Simulation summary

[DFT-r2SCAN] 4H-silicon carbide, C-site Li (Li_{C}), 4H polytype, Li displaced from the quasi-cubic C site into a vacancy-interstitial-like configuration, q = +3: off-center displacement of Li = 1.70 Å
[DFT-r2SCAN] rutile SnO2 [P42/mnm], Li on Sn's site, charge -3: off-center displacement of Li = 0.00 Å
[DFT-r2SCAN] GaN (gallium nitride), Ga-site Li (Li_{Ga}), charge state -2: off-center displacement of Li = 0.01 Å
[DFT-r2SCAN] beta-gallium oxide [C2/m, monoclinic], Ga-site Li (Li_{Ga}), tetrahedrally coordinated Ga site, charge state -2: off-center displacement of Li = 0.02 Å
[DFT-r2SCAN] alpha-alumina [R-3c, rhombohedral], Al-site Li (Li_{Al}), charge state -2: off-center displacement of Li = 0.14 Å